{"compound": "Sc2ZrN2", "space_group": "R-3m", "system": "Hf substituting for Sc, 1 in 14", "method": "MS-PBEl", "D(E) averaged from about 0.4 eV below to about 0.4 eV above EF [states/eV per atom]": 0.512}
{"compound": "Hf4N5", "space_group": "I4/m", "system": "B(N) (4-fold site), 1 of 20 replaced", "method": "r2SCAN+SOC", "D(E) averaged from about 0.4 eV below to about 0.4 eV above EF [states/eV per atom]": 0.177}
{"compound": "MgIn2HfO6", "space_group": "R3", "system": "neutral V(O) (site 1 of 2), supercell of 40 atoms", "method": "HSE", "calculated largest Eg near the Fermi energy [eV]": 2.959, "calculated energy gap between occupied and unoccupied states [eV]": 2.959}
{"compound": "Mn4Co3Ni", "space_group": "P4/mmm", "method": "MACE-MPA-0 (machine-learned potential)", "cell volume per atom [Å3/atom]": 12.1}
{"compound": "NaAuC2", "space_group": "P-6m2", "method": "sX-LDA", "calculated band-gap energy [eV]": 2.76}
{"compound": "FeNbGe2", "space_group": "P4/nmm", "system": "(100) face, thickness t = 7.2 Å", "method": "v2-sregTM", "D(E) averaged from about 0.2 eV below to about 0.2 eV above EF [states/eV per atom]": 0.707, "spin polarization P close to the Fermi level [%]": 1.22, "maximum local spin moment [Bohr magnetons]": 2.162}
{"compound": "SrMgPt2Zn", "space_group": "I-4m2", "system": "neutral Zn(Pt), 25 atoms per supercell, pure elements as reference", "method": "HSE", "remark": "doubtful: it includes the strain energy of another functional's geometry", "formation enthalpy [eV]": 1.59}
{"compound": "CaMgGe", "space_group": "P4/nmm", "method": "HSE12s", "calculated band-gap energy [eV]": 0.43}
{"compound": "MoVS4", "system": "2D form", "method": "r²SCAN", "lattice constant a [Å]": 3.185, "unit-cell edge length b [Å]": 5.537, "distance between the outermost atomic planes [Å]": 3.022}
{"compound": "ScHfTi6", "space_group": "Amm2", "method": "MACE-MPA-0 (machine-learned potential)", "Debye temperature from elastic constants [K]": 334.3}
{"compound": "Sn4Se3STe4", "space_group": "Cm", "method": "HSEsol", "remark": "doubtful: it includes the strain energy of another functional's geometry", "SnSTe–SnSeTe mixing energy (P21/m endmembers as reference) [meV atom⁻¹]": 0.648}
{"compound": "K8Na3Tl13", "space_group": "R-3m", "method": "GGA-PBEsol", "elastic tensor component C33 [GPa]": 30.35, "elastic tensor component C44 [GPa]": 9.95, "Poisson's ratio (Voigt–Reuss–Hill average)": 0.259}
{"compound": "Ti3ZnN", "space_group": "P63/mmc", "system": "(10-10) surface, 4.9 Å film", "method": "DFT-LDA", "work function φ [eV]": 4.27}
{"compound": "Sc7Si2Te2", "space_group": "Imm2", "system": "Ga(Si), 1 of 6 replaced", "method": "HSE", "D(E) averaged from about 0.4 eV below to about 0.4 eV above EF [states/eV per atom]": 0.613}
{"compound": "Zr3Ru4Ga", "space_group": "R-3m", "system": "In substituting for Ga, 1 in 4", "method": "r²SCAN", "substitution energy [eV]": 0.47}
{"compound": "perovskite LaLuO3", "system": "Ti(Lu), 1 of 8 replaced", "method": "HSE", "calculated largest Eg near the Fermi energy [eV]": 2.755, "calculated energy gap between occupied and unoccupied states [eV]": 2.743, "total magnetic moment per cell [Bohr magnetons]": 1, "maximum local spin moment [Bohr magnetons]": 0.753, "experimental value": "undoped LaLuO3 (perovskite, Pnma): optical gap 5.6 eV"}